Calculated properties

Task: estimate the PBE0 result for a complex of O-site F and an interstitial H atom in HZO (HfZrO4) [Pc] (an ordered alloy).
Answer: binding energy (F_O^+ + H_i^+ → (F_O-H_i)^2+, energy released on pairing) -0.09 eV, binding energy (F_O^+ + H_i^- → (F_O-H_i)^0, energy released on pairing) 0.31 eV and binding energy (F_O^- + H_i^- → (F_O-H_i)^2-, energy released on pairing) 0.78 eV

Q: What does DD-RSH-CAM give for In-site Sn in Ba2BiInSe5 [Cmc2_1]?
A: The (+/0) donor level above the valence band is 1.60 eV, the (+/0) donor level below the conduction band is 0.43 eV, the (0/-) acceptor level above the valence band is 1.64 eV and the (0/-) acceptor level below the conduction band is 0.39 eV.

Task: estimate the r²SCAN result for a self-trapped electron in LiNbO2 [P63/mmc] (remark: no self-trapped carrier was found).
Answer: self-trapping energy 0.00 eV

Q: What does HSE give for the (110) surface of MgB7 [Imma] (ending in 2 B over B, from the bulk band edges)?
A: The IP is 5.92 eV.

Q: What does r2SCAN with HSE06 band edges give for O-site F in orthorhombic perovskite yttrium cobaltite (site 8d at 0.2 0.55 0.69)?
A: The number of unpaired electrons in the +1 charge state is 0.00 and the number of unpaired electrons in the 0 charge state is 1.

Task: estimate the r2SCAN+rVV10 result for the (100) surface plane of Ba2Sr2Bi2O [I4/mmm] (Ba2Sr2Bi2O-terminated, with Ba2Sr2Bi2O beneath, from the bulk band edges).
Answer: IP 3.28 eV

Q: What does r2SCAN+rVV10 with HSE06 band edges give for Fe on Zn's site in ZnSiSb2 [I-42d]?
A: The (0/-) acceptor level above the valence band is 0.46 eV and the (0/-) acceptor level below the conduction band is 0.71 eV.

Q: What does r2SCAN+rVV10 with HSE06 band edges give for Bi-site Te in Sr4BiI5 [C2/m] (in the growth that favours it most)?
A: The formation energy E_f of the defect with charge +1 for a Fermi level at the top of the valence band is -1.44 eV and the formation energy E_f of the defect with charge 0 for a Fermi level at the top of the valence band is 0.44 eV.

Task: estimate the r²SCAN result for YTa2N4 [Cmcm].
Answer: enthalpy of formation -1.57 eV/atom

Q: What does r2SCAN+rVV10 give for the (010) surface plane of C16H14CaN2O4 [C2/c] (terminated by 2 H, with 2 H and C2N2 beneath, from the bulk band edges)?
A: The IP is 5.92 eV.

Task: estimate the HSE result for the (021) surface plane of PtGeSe [Pca2_1] (Se-terminated, with Pt, Se, half a plane of Ge, Pt and Se beneath, from the bulk band edges).
Answer: electron affinity χ 4.62 eV

Q: What does HSE give for a complex of Ge-site Sb and a missing Ge atom in rutile germanium oxide [P4_2/mnm] (remark: the host may rearrange around Sb_Ge–v_Ge(+3); a lower state of Sb_Ge–v_Ge(+3) may be missing; v_Ge(0) can rearrange into a lower defect; the host may rearrange around v_Ge(0); v_Ge can rearrange into a lower defect)?
A: The binding energy (Sb_Ge^+ + V_Ge^0 + 2 h⁺ → (Sb_Ge-V_Ge)^3+, energy released on pairing) is 1.53 eV.